| Compound | Space group | Functional | Remark | Net magnetic moment [μB per atom] |
|---|---|---|---|---|
| In3BiTe6 | P-1 | DFT (r2SCAN) | - | 0.00 |
| ZrSr3Se5 | C2/c | DFT (r2SCAN) | - | 0.00 |
| CoSb2S2O4F12 | P-1 | r2SCAN+U+rVV10 | the magnetic order is undecided | 0.14 |
| IrBa4O7 | C2 | DFT (r2SCAN) | - | 0.00 |
| Sr2MnZrO6 | Fm-3m | r2SCAN+U | - | 0.00 |
| Ge2Sb2Te2Se3 | P3m1 | vdW-DF3-opt2 | - | 0.00 |
| GeSiSe4 | P21 | r2SCAN+rVV10 | - | 0.00 |
| OsReTa2 | Fm-3m | DFT (r2SCAN) | - | 0.00 |
| TiLi2F6 | P-31c | DFT (r2SCAN) | - | 0.00 |
| IrP2O5 | P1 | r2SCAN+rVV10 | - | 0.00 |
| Pr3CoO6 | Cmc21 | r2SCAN+U | 4f moments left out | 0.40 |
| MnO | R-3m | hybrid DFT (HSE06) | - | 0.00 |